First-principles data

Compound & Space group & Functional & Remark & Result \\
\hline
Co2MgTi & P4/mmm & r2SCAN meta-GGA & metallic, and in good metals electrons carry most of the heat & Pugh's ratio B/G 1.39; P-wave velocity VP 5.98 km s⁻¹; shear-wave speed cs 3.62 km s⁻¹; mean sound speed 4.00 km s⁻¹; θ_Debye 500 K; κ_min 1.3 W/m-K \\
CrKO8Se2 & C2/m & r2SCAN meta-GGA & - & V/N 14.6 A^3/atom \\
CaLaMo2O8 & I-4 & r2SCAN+U & - & Pugh's ratio B/G 3.51; P-wave velocity VP 5.16 km s⁻¹; shear-wave speed cs 2.35 km s⁻¹; mean sound speed 2.64 km s⁻¹; θ_Debye 330 K; κ_min 0.96 W/m-K \\
Rb2BaU2S7 & I4/mmm & r2SCAN+rVV10 & - & Rb 4p electron count per atom (filled states) 6.0; occupied Rb 4p band center relative to the valence band maximum -10.13 eV; Ba 5p electron count per atom (filled states) 6.0; occupied Ba 5p band center relative to the valence band maximum -12.90 eV; U 6d electron count per atom (filled states) 2.8; U 5f electron count per atom (filled states) 2.9 \\
Ba2CmO4 & Pbam & r2SCAN shifted to the HSE06 gap & - & na(589 nm) 1.87; index of refraction along b at a wavelength of 589 nm 2.39; n (E ∥ c, λ = 589 nm) 1.95 \\
YZr4N4 & I4/m & r2SCAN meta-GGA & - & elastic modulus c11 359 GPa; elastic modulus c12 107 GPa; elastic modulus c13 108 GPa; elastic modulus c33 430 GPa; elastic modulus c44 119 GPa; elastic modulus c66 124 GPa \\
Mg2Pd8Sn & C2/m & r2SCAN meta-GGA & - & density of states at the Fermi level with spin-orbit coupling 0.34 per eV per atom \\
CeGa6Pd & P4/mmm & r2SCAN meta-GGA & - & Ga–Ga nearest-neighbor distance 2.39 Å; Pd–Ga nearest-neighbor distance 2.57 Å; Ce–Ga nearest-neighbor distance 3.31 Å \\
MgO7V3 & Pnma & r2SCAN+U & - & electron DOS mass mde 20 m_0; effective density of states in the conduction band at 300 K 2.2e+21 cm⁻³; energy separation to the next conduction band of the same spin 0.00 eV; density of states effective mass of holes 24 m_0; valence band effective density of states Nv at 300 K 2.9e+21 cm⁻³; energy separation to the next valence band of the same spin 0.00 eV \\
Hf2V3Ru & R-3m & r2SCAN meta-GGA & - & hafnium 5d density of states at the Fermi energy per eV per hafnium atom 0.63; vanadium 3d density of states at the Fermi energy per eV per vanadium atom 0.81; ruthenium 4d density of states at the Fermi energy per eV per ruthenium atom 0.16 \\
Cl6CsK2La & R3 & r2SCAN meta-GGA & - & r²SCAN bandgap excluding SOC 5.26 eV \\
Sc8NiGa2 & C2/m & r2SCAN meta-GGA & - & average QTAIM atomic volume of Sc 15.8 Å³; average QTAIM atomic volume of Ni 34.8 Å³; average QTAIM atomic volume of Ga 35.0 Å³ \\
AlBaSn3 & I4mm & r2SCAN meta-GGA & - & ε″ (interband, 3 eV) 18; ε″ (interband, 5 eV) 5.2 \\
BGaRh3 & P63/mmc & r2SCAN meta-GGA & - & Rh–B nearest-neighbor distance 2.06 Å; Rh–Ga nearest-neighbor distance 2.80 Å \\
Ac2CeCs3O6 & C2/m & r2SCAN+U & - & net magnetic moment μ 0.08 μB per atom \\
BaLa4Mg5 & P4/mmm & r2SCAN meta-GGA & metallic, and in good metals electrons carry most of the heat & Pugh's ratio B/G 1.64; P-wave velocity VP 3.59 km s⁻¹; shear-wave speed cs 2.08 km s⁻¹; mean sound speed 2.31 km s⁻¹; θ_Debye 214 K; κ_min 0.42 W/m-K \\
CoSiTi & P21/m & r2SCAN meta-GGA & - & average partial charge on titanium by Bader partitioning 1.42 e; average partial charge on cobalt by Bader partitioning -0.75 e; average partial charge on silicon by Bader partitioning -0.66 e \\
Cs2AuICl6 & I4/mmm & HSE06 hybrid DFT & - & theoretical energy gap 0.74 eV \\
Al4CoFe3 & P4/mmm & r2SCAN meta-GGA & - & elastic modulus c11 304 GPa; elastic modulus c12 58.3 GPa; elastic modulus c13 98.1 GPa; elastic modulus c33 203 GPa; elastic modulus c44 106 GPa; elastic modulus c66 114 GPa \\
Ca3Ni6Zn2 & Im-3m & r2SCAN meta-GGA & - & ε″ (interband, 0.5 eV) 58; ε″ (interband, 0.75 eV) 54; ε″ (interband, 1 eV) 41; ε″ (interband, 1.25 eV) 27; ε″ (interband, 1.5 eV) 24; ε″ (interband, 2 eV) 21 \\
Mg14ZrCu & Amm2 & r2SCAN meta-GGA & - & Zr 4d electron count per atom (filled states) 3.9; mean energy of the filled zirconium 4d states measured from the Fermi level -1.14 eV; Cu 3d electron count per atom (filled states) 9.8; mean energy of the filled copper 3d states measured from the Fermi level -2.83 eV \\
NRuZr6 & P-1 & r2SCAN meta-GGA & - & unsigned quadrupole coupling constant (QCC) of N 0.681 MHz; maximum nitrogen nuclear quadrupole resonance (NQR) frequency 0.673 MHz \\
HfSi4Zr5 & P4/m & r2SCAN meta-GGA & - & Fermi-level density of states 0.72 per eV per atom \\
Na4Ni5O10 & P-1 & r2SCAN+U & - & net magnetic moment μ 0.00 μB per atom \\